Crystal & Case & Method & Remark & E_TS(covered) − E_TS(clean), both relative to the gas phase [eV] \\
\hline
(CH3)2NNH2* → CH3N(CH2)NH2* + H* on Mo(110) precovered with 2.9 (CH3)3CN/nm² & 1.75 nm² cell & rev-vdW-DF2 & this method missed its lab check on clean surfaces' barriers; the clean surface's cell may differ in width & 1.18 \\
the reaction N2O* → N2* + O* on Ir(111) precovered with 1.9 (Cp) per nm² & 1.61 nm² cell & optB88-vdW//rev-vdW-DF2 & the same calculation in rev-vdW-DF2 missed its lab check on clean surfaces' barriers; the layer has a lower arrangement that the search missed; counts from the reactant's rearranged layer; the top may be too high, as its layer is in a higher form than the reactant's; the clean surface's cell may differ in width & -0.23 \\
reaction Ni(dmap)2* → Ni(CH3N(CH3)CH2C(CH3)O)(dmap)* + H* on Al/Ni-terminated NiAl(110) precovered with 21.9 Ni per nm² & 1.64 nm² cell, dmap: 1-dimethylamino-2-propoxide & rev-vdW-DF2 & this method missed its lab check on clean surfaces' barriers; the clean surface was searched harder than the layer; it binds differently on the clean surface & -1.24 \\
the reaction SiCl4* → SiCl3* + Cl* on Ni-terminated δ-Ni2Si(100) (axes b < a < c) precovered with 5.7 Cl per nm² & 1.05 nm² cell & RPBE//rev-vdW-DF2 & DFT didn't follow the whole path; the clean surface's value is doubtful & 0.98 \\
dissociation of adsorbed SiH2Cl2 into SiH2Cl* and Cl* on the Ni/Si-terminated (111) surface of NiSi at a Cp precoverage of 1.9 nm⁻² & 1.54 nm² cell & r²SCAN+rVV10//rev-vdW-DF2 & the same calculation in rev-vdW-DF2 missed its lab check on clean surfaces' barriers; getting through the layer probably has a higher barrier; only an estimate, as no saddle converged; the clean surface's cell may differ in width; the clean surface's value is doubtful; it binds differently on the clean surface; the top lies below the separated reactants or products & -0.36 \\
reaction HCOOH* → HCO* + OH* on Ru(10-15) precovered with 1.2 dmpd per nm² & 1.69 nm² cell, dmpd: 2,4-dimethylpentadienyl & r²SCAN+rVV10//rev-vdW-DF2 & the same calculation in rev-vdW-DF2 missed its lab check on clean surfaces' barriers; the clean surface's cell may differ in width & 0.15 \\
reaction IrCl3* + Si* → IrCl2* + SiCl* on Si-terminated IrSi(011) (axes b < a < c) precovered with 7.6 Si per nm² & 1.57 nm² cell & r²SCAN+rVV10//rev-vdW-DF2 & the same calculation in rev-vdW-DF2 missed its lab check on clean surfaces' barriers; the surface itself rearranges; the clean surface was searched harder than the layer; the clean surface's value is doubtful & -1.06 \\
reaction Rh(CH2CHCHCH2)(Cp)* → Rh(CH2CHCHCH)(Cp)* + H* on Rh(111) precovered with 7.6 CO per nm² & 1.57 nm² cell & rev-vdW-DF2 & this method missed its lab check on clean surfaces' barriers; only an estimate, as no saddle converged; it binds differently on the clean surface & 0.67 \\
SiH2Cl2* → SiH2Cl* + Cl* on Si-terminated NiSi2(111) with 8.7 Cl nm⁻² preadsorbed & 1.15 nm² cell & optB88-vdW//rev-vdW-DF2 & the same calculation in rev-vdW-DF2 missed its lab check on clean surfaces' barriers; the barrier may be too high, as the path starts above the reactants' lowest state; the surface itself rearranges; the layer rearranges into a higher form than its reference, and a lower one may exist; it binds differently on the clean surface & 2.64 \\
reaction Cu(hfac)(cod)* + H* → Cu(cod)* + Hhfac* on Al-terminated θ-CuAl2(001) precovered with 13.7 H per nm² & 1.83 nm² cell, Hhfac: hexafluoroacetylacetone (enol), cod: 1,5-cyclooctadiene, hfac: hexafluoroacetylacetonate & RPBE//rev-vdW-DF2 & the surface itself rearranges; the layer rearranges into a higher form than its reference, and a lower one may exist; may include a further rebuilding of the surface; the clean surface was searched harder than the layer; only an estimate, as no saddle converged; it binds differently on the clean surface; the clean surface's cell may differ in width; the clean surface's value is doubtful & 1.23 \\
I loss from adsorbed SiH2I2 to give SiH2I* and I* on the Co/Si termination of CoSi(100) after preadsorption of 4.3 PF3/nm² & 1.17 nm² cell & r²SCAN+rVV10//rev-vdW-DF2 & the same calculation in rev-vdW-DF2 missed its lab check on clean surfaces' barriers; only an estimate, as no saddle converged; the slab's lower magnetic state isn't used; it binds differently on the clean surface & 2.56 \\
reaction Ru(dmbd)(CO)3* → Ru(CH3C(CH2)C(CH2)CH2)(CO)3* + H* on Al-terminated RuAl(100) precovered with 4.3 C2H5 per nm² & 1.61 nm² cell, dmbd: 2,3-dimethylbutadiene & optB88-vdW//rev-vdW-DF2 & the same calculation in rev-vdW-DF2 missed its lab check on clean surfaces' barriers; it binds differently on the clean surface & 1.54 \\
reaction SiH3Cl* → SiH2Cl* + H* on Si-terminated MnP-type RhSi(011) (axes b < a < c) precovered with 4.4 CH2CHCH2 per nm² & 1.58 nm² cell & r²SCAN+rVV10//rev-vdW-DF2 & the same calculation in rev-vdW-DF2 missed its lab check on clean surfaces' barriers; the layer rearranges into a higher form than its reference, and a lower one may exist; DFT didn't follow the whole path; it binds differently on the clean surface & 0.92 \\